Simulation summary

compound; system; functional; remark; harmonic wavenumber [cm-1]
α-cristobalite SiO2(101) surface with 4.9 single silanol groups per nm²; band of the symmetric Mo-Cl stretch of Cl bonded to Mo (one mode per cell) at the reacting site after the step O-MoCl4* + N2H4 → O-MoCl3(NHNH2)* + HCl (earlier: MoCl5 binds at O-H and loses Cl as HCl), cell area 1.6 nm²; rev-vdW-DF2; "such values missed their lab check in r2SCAN+rVV10; the product may have lower forms; less sure, as it couples to atoms that were held"; 374